Simulation summary

Task: estimate the r2SCAN result for HgAg2GeO4 (No. 42).
Answer: net magnetic moment μ 0.0 μB/atom

Q: What does r2SCAN give for Ga3Fe3Ge2 (No. 2)?
A: The net magnetic moment μ is 0.0 μB/atom.

Task: estimate the r²SCAN+rVV10 result for Cu2SiTe3 (No. 9).
Answer: net magnetic moment μ 0.0 μB/atom

Q: What does r2SCAN give for ThUC2 (R-3m) (remark: the magnetic order is undecided)?
A: The net magnetic moment μ is 0.0 μB/atom.

Q: What does r2SCAN give for RhLaGe2 (No. 63)?
A: The net magnetic moment μ is 0.0 μB/atom.

Task: estimate the r2SCAN result for Bi4Ti3Ca (No. 69).
Answer: net magnetic moment μ 0.0 μB/atom

Task: estimate the r²SCAN+rVV10 result for CoC6H2O4N2·4H2O (No. 2).
Answer: net magnetic moment μ 0.0 μB/atom

Task: estimate the r2SCAN result for AlZrAu2 (No. 225).
Answer: net magnetic moment μ 0.0 μB/atom

Task: estimate the r2SCAN result for HfMgO3 (No. 148).
Answer: net magnetic moment μ 0.0 μB/atom

Task: estimate the r²SCAN+rVV10 result for LiSi2N3 (No. 36).
Answer: net magnetic moment μ 0.0 μB/atom

Task: estimate the r2SCAN result for IrSr2TlO6 (No. 2).
Answer: net magnetic moment μ 0.0 μB/atom

Task: estimate the r²SCAN+rVV10 result for SeF6 (No. 148).
Answer: net magnetic moment μ 0.0 μB/atom

Q: What does r2SCAN give for Ti4ON3 (Pm-3m)?
A: The net magnetic moment μ is 0.0 μB/atom.

Task: estimate the r2SCAN result for Os2Y2Sr3BaO12 (No. 201).
Answer: net magnetic moment μ 0.0 μB/atom

Task: estimate the r2SCAN result for Ga2Ni2Si (No. 164).
Answer: net magnetic moment μ 0.0 μB/atom

Q: What does r2SCAN give for rock-salt YTe (Fm-3m)?
A: The net magnetic moment μ is 0.0 μB/atom.

Q: What does r2SCAN give for Co13Fe2 (No. 139)?
A: The net magnetic moment μ is 2.0 μB/atom.

Task: estimate the HSE06 result for CdSr2As2 (No. 36).
Answer: net magnetic moment μ 0.0 μB/atom

Q: What does r2SCAN give for layered RhLiO2?
A: The net magnetic moment μ is 0.0 μB/atom.

Task: estimate the r2SCAN result for beta-Sn (I41/amd).
Answer: net magnetic moment μ 0.0 μB/atom

Q: What does r2SCAN give for Ga5PdEr (No. 123) (remark: 4f moments left out)?
A: The net magnetic moment μ is 0.0 μB/atom.

Task: estimate the r2SCAN result for Ru3CoEr2Ge4 (No. 115) (remark: 4f moments left out).
Answer: net magnetic moment μ 0.0 μB/atom

Q: What does r2SCAN give for TaZr4N4 (No. 87)?
A: The net magnetic moment μ is 0.0 μB/atom.

Task: estimate the r2SCAN result for Ti3NbC4 (R-3m).
Answer: net magnetic moment μ 0.0 μB/atom

Q: What does r2SCAN give for CaAgF3 (R3c)?
A: The net magnetic moment μ is 0.0 μB/atom.

Q: What does HSE06 give for spinel Ni2GeO4?
A: The net magnetic moment μ is 0.0 μB/atom.

Q: What does LDA give for NiLaSb (No. 194)?
A: The net magnetic moment μ is 0.0 μB/atom.

Q: What does r2SCAN give for Y3Ni2Cu9 (Immm)?
A: The net magnetic moment μ is 0.0 μB/atom.

Task: estimate the r²SCAN+rVV10 result for Ba2P2TeO9 (No. 2).
Answer: net magnetic moment μ 0.0 μB/atom

Task: estimate the r2SCAN result for SrCu6As4 (P-6m2).
Answer: net magnetic moment μ 0.0 μB/atom

Q: What does r2SCAN give for Ru3MnTi4 (No. 123) (remark: the magnetic order is undecided)?
A: The net magnetic moment μ is 0.1 μB/atom.

Q: What does r²SCAN+rVV10 give for Rb2Sb2Te5 (No. 2)?
A: The net magnetic moment μ is 0.0 μB/atom.